Simulation summary

Within r²SCAN, tetragonal SrMg2Au2 (I4/mmm) (remark: metallic, and in good metals electrons carry most of the heat) is found to have a bulk over shear modulus of 2.92, a longitudinal sound speed of 3.33 km/s, a transverse sound speed of 1.61 km/s, a mean sound speed of 1.81 km/s, a Debye temperature of 188 K and a minimum lattice thermal conductivity of 0.44 W/(m K).
monoclinic Ta2NbSe2S4 (Cm) was studied in HSE, where its calculated band gap equals 0.40 eV.
triclinic C20H26N4 (P-1) was studied in r²SCAN+rVV10, where its calculated band gap equals 4.09 eV.
monoclinic Eu3Ga4Ge6 (C2/m) was studied in r²SCAN, where its permittivity at 633 nm (ε1) equals 19 and its permittivity at 633 nm (ε2) equals 21.
rhombohedral K2PbNp3S8 (R3m) was studied in r²SCAN+rVV10, where its nearest neighbours (Np–S) equals 2.63 Å, its nearest neighbours (Pb–S) equals 2.72 Å and its nearest neighbours (K–S) equals 3.01 Å.
orthorhombic SrMgZnAl2 (Imm2) was studied in r²SCAN, where its states at the Fermi level equals 0.35 per eV per atom.
K2CaSn2S4 (C2/m) was studied in r²SCAN+rVV10 shifted to the HSE06 gap, where its calculated onset above band gap equals 0.08 eV, its onset of direct absorption at 10 per μm equals 2.29 eV, its direct absorption at 589 nm equals 6.4 per μm and its efficiency of an ideal solar cell 0.5 μm thick by direct absorption equals 27.3 %.
hexagonal Sc3CuGa3Ge2 (P-62m) was studied in r²SCAN, where its mean interband ε2 from 800 to 2500 nm equals 32.